Simulation summary

| compound | space group | system | method | remark | result |
|---|---|---|---|---|---|
| amorphous In-Ga-Zn-O (In:Ga:Zn = 2:1:3) | - | In atom (bonded to 5 O; to 6 O without the defect; 3.67 Å from the defect) at an O vacancy (charge +2; the missing O was bonded to 1 In and 2 Zn; nearest metals Zn at 2.2 Å, Zn at 2.3 Å, In at 2.4 Å, Zn at 3.1 Å and In at 3.1 Å) | HSE06 on r²SCAN geometries | such values missed their lab check, which had only other elements; a learned potential made the glass | indium-115 quadrupolar coupling C_Q -174 MHz |
| gas-phase dissociation Nb(NMe2)4 → Nb(NMe2)3 + NMe2 | - | - | B2GP-PLYP-D3(BJ)//ωB97X-D3(BJ) | not checked against measurements | bond dissociation energy D_0 3.70 eV |
| SiGe (F-43m) with Sn replacing 1.56% of the Si atoms (3.7×10²⁰ cm⁻³) | - | chemically ordered alloy, periodic neutral impurities, r2SCAN lattice of the undoped host, spin-orbit coupling neglected | DFT-r2SCAN | not checked against measurements | L-valley energy relative to the conduction band minimum in the undoped host 0.421 eV; L-valley energy relative to the conduction band edge (doped minus undoped) -0.003 eV |
| monoclinic hafnia | P2₁/c | In-N pair (In_Hf–N_O), charge +3, at a 3-fold site of O, C1 symmetry, local vibrational mode: the highest of 2 | HSE06 at r²SCAN's lattice | its lab check passed, but had no case like this | harmonic wavenumber ν̃ 1192 1/cm |
| the gas-phase dissociation MoO2I2⁺ → MoO2I + I⁺ | - | - | ωB97M-V//ωB97X-D3(BJ) | not checked against measurements; includes a large, rough spin-orbit shift | D(0 K) 3.10 eV |
| rhodium metal (Rh) | Fm3̄m | unsupported 1.21-nm-thick nanosheet with (110) faces, made, 9-atomic-layer slab, ordered O adsorption on the top side at a coverage of 9.8 × 10¹⁴ atoms/cm² | RPBE on rescaled r²SCAN geometries | functionals differ widely on its moments | density of states at the Fermi energy per conductor atom 1.80 states/(eV atom) |
| Pt(111) slab, initially bare, with Cl surface coverage of 3.7 atoms per square nanometre | - | reaction Cl(g) → Cl(surface), 0.80 nm² slab cell | r²SCAN+rVV10 | this method missed its lab check; r2SCAN+rVV10's magnetism here may be an artefact | average reaction energy from zero to this coverage -2.92 eV |
| dissociation of MoF(NH₂) into Mo(NH₂) and F in the gas phase | - | - | ωB97M-V//ωB97X-D3(BJ) | not checked against measurements; a structure keeps a stray imaginary mode | bond dissociation energy D_0 5.58 eV |
| amorphous indium gallium oxide with an atomic In:Ga ratio of 1:1 | - | Ga atom (bonded to 4 O; 3.70 Å from the defect) at interstitial H (charge -1; as H on metal; nearest metals Ga at 1.6 Å, Ga at 2.0 Å, Ga at 2.8 Å, In at 3.2 Å and In at 3.2 Å) | DFT-r2SCAN | such values missed their lab check; a learned potential made the glass; usually not the lowest form at this charge | gallium-71 quadrupolar coupling C_Q 30.0 MHz; EFG asymmetry parameter η 0.69 |
| pristine W(110) | - | TaCl5 adsorbed on a full inhibitor layer of (dimethylamino)trimethylsilane (bound by SiMe3(NMe2) → SiC5H14N* + ½ H2; 2.0 per nm²), less one molecule per cell,, in-plane cell area 1.48 nm² | rev-vdW-DF2//r²SCAN+rVV10 | not checked against measurements | ΔE_ads for the molecularly adsorbed state (negative = stable) -4.65 eV |
| bare, unpassivated (100) TiN | - | intact adsorbed C2H4, 0.86 nm⁻² coverage | r²SCAN on r²SCAN+rVV10 geometries | - | surface work function in the presence of the adsorbate 2.61 eV |
| HfSiO₄/Si(001) | - | O atom (bonded to 2 Si at 1.60 Å with an angle of 161°; 6.9 Å into the amorphous HfSiO4 from the interface) in a stack | HSE06 ΔSCF | atoms' shifts narrowly missed their lab check; one small model of the interface | O 1s BE shift (reference: mean peak position inside the amorphous HfSiO₄ film) 0.87 eV |
| surface-hydroxylated (0001) α-Al₂O₃ (areal density of bridging OH = 15.3 nm⁻²) | - | C atom (in a molecule with no bond to the surface; bonded to H and 2 C; one of 5 alike) of intact adsorbed aniline, 0.73 nm⁻² coverage | r²SCAN ΔSCF on r²SCAN+rVV10 geometries | not checked against measurements | core-level C 1s binding-energy shift (relative to C bonded to H and 2 C in gaseous aniline, 1.39 and 1.40 Å from its heavy neighbours) -0.49 eV; initial-state part of the C 1s shift (relative to C bonded to H and 2 C in gaseous aniline, 1.39 and 1.40 Å from its heavy neighbours) 0.31 eV; final-state (screening) part of the C 1s shift (relative to C bonded to H and 2 C in gaseous aniline, 1.39 and 1.40 Å from its heavy neighbours) -0.80 eV |
| gas-phase dissociative electron attachment e⁻ + Zr(NMe2) → Zr + NMe2⁻ | - | - | r²SCAN-D4//ωB97X-D3(BJ) | not checked against measurements; a ground state's spin is unsure; an atom's spin-orbit lowering may be too small | thermochemical reaction threshold ΔE(0 K) 3.01 eV |
| splitting of surface-bound CH₃CH₂OH into surface-bound CH₃CHOH and one H adatom on Ru(0001) with C6H5C2H5 preadsorbed at an areal density of 1.3 nm⁻² | - | 1.59 nm² cell, PhEt: ethylbenzene | rev-vdW-DF2 | this method missed its lab check on clean surfaces' barriers; any barrier to entering the layer is left out | energy of the activated complex relative to the reactant in the gas phase 0.09 eV |
| interstitially incorporated Ni in amorphous CaMgSi₂O₆ | - | charge q = +1, average of all cells | HSE06 on r²SCAN geometries | not checked against measurements; a learned potential made the glass | activation barrier for moving 10 Å from the ground-state site 1.33 eV |
| electron-impact ion-pair formation from gas-phase MoCl₂ giving MoCl⁺ and Cl⁻ | - | - | PBE0-D3(BJ)//ωB97X-D3(BJ) | not checked against measurements | thermochemical reaction threshold ΔE(0 K) 8.52 eV |
| orthorhombic dinickel silicide | - | - | RPBE//rev-vdW-DF2 | not checked against measurements | ΔG_f(200 °C), harmonic approximation -0.527 eV atom⁻¹; ΔG_f(300 °C), harmonic approximation -0.529 eV atom⁻¹; ΔG_f(400 °C), harmonic approximation -0.530 eV atom⁻¹ |
| gas-phase dissociation Si(CH2tBu)(OMe)3⁺ → Si(OMe)3 + CH2tBu⁺ (rearranged) | - | - | ωB97M-V//ωB97X-D3(BJ) | not checked against measurements | D(0 K) 1.63 eV |
| thiophene adsorbed on amorphous SiO2 with 4.1 OH per nm² | - | adsorbed as the whole molecule, 0.69 per square nanometre | rev-vdW-DF2//r²SCAN+rVV10 | the same calculation in r2SCAN+rVV10 missed its lab check; one small patch, and a learned potential made the glass; the surface is metastable, as it has a lower form | adsorption energy (negative if bound) -0.61 eV |
| amorphous indium gallium oxide with an atomic In:Ga ratio of 3:1 | - | O atom (bonded to 4 In at 2.10 to 2.31 Å) (the lower in coupling of 2 such), quenched sample no. 4, free of defects | DFT-r2SCAN | such values missed their lab check; a learned potential made the glass | electric quadrupole coupling constant C_Q of the O-17 nucleus -2.19 MHz; EFG asymmetry parameter η 0.61 |
| anatase-type SnO₂ | - | SG I41/amd, σ_ij = 0 | r²SCAN+rVV10 | not checked against measurements | min. lattice const. 3.995 Å; second-longest unit-cell edge 3.995 Å; length of the longest unit-cell vector 10.173 Å; cell volume divided by the number of formula units 40.58 Å3; max. displacement from ideal site 0.04 Å |
| Pd5GaP | P4/mmm | r2SCAN structure | PBEsol + Boltzmann transport with a constant mean free path | not checked against measurements; the lattice has imaginary phonons at 295 K in one or more functionals | transverse ordinary magnetoresistance Δρ/ρ_0 (three-axis mean, B × mean free path = 100 T·nm) 0.84 %; transverse ordinary magnetoresistance Δρ/ρ_0 (three-axis mean, B × mean free path = 1000 T·nm) 37 %; ordinary (orbital) longitudinal magnetoresistance averaged over three axes at a field–mean-free-path product of 100 T nm 0.21 %; ordinary (orbital) longitudinal magnetoresistance averaged over three axes at a field–mean-free-path product of 1000 T nm 8.4 % |
| SiBr₃CH₃* → SiBr₃* + CH₃* on hex. MoSi₂(101̄1) (Si-term.) | - | - | r²SCAN+rVV10//rev-vdW-DF2 | not checked against measurements; the surface itself rearranges | reaction energy for separately adsorbed reactants and products -0.52 eV |
| Li2Ga | Cmcm | r2SCAN structure, axes c < a < b | r²SCAN with spin–orbit coupling | - | (ρ₀λ)_a, constant mean free path 16.8 ×10⁻¹⁶ Ω m²; ρ₀λ product along b (constant mean free path approximation) 21.4 ×10⁻¹⁶ Ω m²; (ρ₀λ)_c, constant mean free path 11.8 ×10⁻¹⁶ Ω m²; product of bulk resistivity and electron mean free path ρ_0λ (constant λ, conductivity averaged over directions) 15.7 ×10⁻¹⁶ Ω m² |
| single gas-phase pair of neutral C and V atoms | - | lowest-energy state found, with respect to the isolated atoms | scalar-relativistic ωB97M-V | not checked against measurements | interaction energy ΔE_int at 0.1 Å 10057.3 eV; interaction energy ΔE_int at 0.125 Å 7049.6 eV; interaction energy ΔE_int at 0.15 Å 5183.9 eV; interaction energy ΔE_int at 0.2 Å 3030.1 eV; interaction energy ΔE_int at 0.25 Å 1888.2 eV; interaction energy ΔE_int at 0.3 Å 1241.5 eV |
| reaction Ta((CH3)3CN)(N(CH3)2)2(NH)* → Ta((CH3)3CN)(N(CH3)2)2N* + H* on N-terminated ε-TaN(10-11) | - | - | optB88-vdW//rev-vdW-DF2 | the same calculation in rev-vdW-DF2 missed its lab check | E_TS − E_IS, with the adsorbed reactant as initial state 0.93 eV |
| amorphous In-Ga-Zn-O (In:Ga:Zn = 5:1:6) | - | Ga atom (neighbours O at 1.82, 1.82 and 1.82 Å; H at 1.66 Å; nearest metal Zn at 3.10 Å; 1.66 Å from the defect) at an O vacancy holding two H (charge 0; as two H on metals; the missing O was bonded to 2 In and 1 Ga; nearest metals Ga at 1.8 Å, In at 2.1 Å, Zn at 3.0 Å, In at 3.2 Å and Zn at 3.4 Å) | LAK on r²SCAN geometries | such values missed their lab check; a learned potential made the glass; includes a lasting rearrangement of the glass; the sign means little, as η is near 1 | gallium-71 quadrupolar coupling C_Q 13.8 MHz; EFG asymmetry parameter η 0.94 |
| amorphous In-Zn oxide (In:Zn = 1:2) | - | Zn atom (bonded to 4 O at 1.98 to 2.06 Å), defect-free, quenched sample 1 | HSE06 on r²SCAN geometries | such values missed their lab check; a learned potential made the glass | C_Q(⁶⁷Zn) 18.7 MHz |
| amorphous In-Ga-Zn-O (In:Ga:Zn = 1:2:1) | - | Zn atom (neighbours O at 1.84, 1.92 and 1.93 Å; nearest metal Ga at 3.06 Å; 2.03 Å from the defect) at an O vacancy (charge +1; the missing O was bonded to 1 In, 1 Ga and 1 Zn; nearest metals Ga at 1.9 Å, Zn at 2.0 Å, In at 2.9 Å, Ga at 3.1 Å and Ga at 3.2 Å) | DFT-r2SCAN | a learned potential made the glass; this form is never the stable one in HSE06 | spin-up minus spin-down s-electron count in the atomic PAW sphere 0.010 electrons; atomic p spin population (PAW sphere) 0.024 electrons; atomic d spin population ρ_d within the PAW radius 0.015 electrons |
| e + WH₂F₄ → H + WHF₄+ + 2e (dissociative ionization, gas phase) | - | - | PBE0-D3(BJ)//ωB97X-D3(BJ) | not checked against measurements | thermochemical reaction threshold ΔE(0 K) 10.94 eV |
| interstitial H near the interface of amorphous Al2O3 on amorphous InGaZnO4 | - | 5.2 Å into the amorphous Al2O3 from interface 2, bonded to 1 O at charge +1, bonded to 1 Al at charge -1 | DFT-HSE06 | one site in one model; this method missed its lab check | A_iso(1H) of the atom with the highest spin population, q = 0 1309.2 MHz |